DFT results

amorphous InGaZnO4 (cooled at 3 K/ps), In atom (bonded to 6 O; 2.61 Å from the defect) at interstitial H (charge +1; as a hydroxyl; nearest metals Zn at 2.3 Å, Ga at 2.4 Å, Zn at 2.4 Å, In at 2.6 Å and Zn at 2.7 Å) by DFT (r2SCAN) (remark: not checked against measurements; a learned potential made the glass; without the cell's charged background, about 0.2 eV higher per unit of positive charge; with the core hole its sign may differ) -> initial-state In 1s core-level shift (CLS) from the mean In binding energy in the defect-free film -0.06 eV, initial-state In 1s core-level binding energy shift relative to the same atom in the defect-free structure 0.18 eV